DFT results

## the gas-phase silylation Ir(acac)(cod) + SiHCl3 → Ir(SiCl3)(cod) + Hacac, Hacac: acetylacetone (enol), acac: acetylacetonate, cod: 1,5-cyclooctadiene
ωB97X-D3(BJ) results
ΔSTS (298 K, 1 bar, singlet, step 1 of 2, vs. separated reactants): -187.3 J/(mol K)
ΔE_ZPE (separated reactants → transition state of singlet step 1 of 2): 2.8 kJ mol⁻¹

## gas-phase ligand exchange Co(EtCp)2 + AlH3 → CoH(EtCp) + AlH2(EtCp)
ωB97X-D3(BJ) results
transition-state entropy at 298 K and 1 bar (relative to the separated reactants, doublet path, step 1 of 2): -156.2 J/(mol K)
zero-point contribution to the transition-state enthalpy (relative to the separated reactants, doublet path, step 1 of 2): 7.9 kJ/mol

## metathesis reaction Rh(CH2CHCH2)3 + TiCl4 → Rh(CH2CHCH2)2Cl + Ti(CH2CHCH2)Cl3 in the gas phase
ωB97X-D3(BJ) results
ΔSTS (298 K, 1 bar, singlet, step 2 of 2, vs. separated reactants): -179.7 J/(mol K)
ΔE_ZPE (separated reactants → transition state of singlet step 2 of 2): 3.1 kJ mol⁻¹